crystal & case & method & remark & substitutional-solute segregation energy to the WSi$_{2}$ fracture surface from bulk WSi$_{2}$ (negative for favorable segregation) [eV] \\
\hline
substitutional P on W sites at the WSi$_{2}$(110)/TaN(0001) interface (tetragonal WSi$_{2}$, Ta-terminated WC-type TaN) & Γ = 1/0.71 atoms/nm², 4:9 interface supercell, twisted by 0.2°, TaN lattice strained 3.1% and 2.3% & DFT (r2SCAN) & not checked against measurements; an idealized interface, with no sites tried inside the TaN; the host has moments that may be an artifact; the conductor would break within itself first & -4.65 \\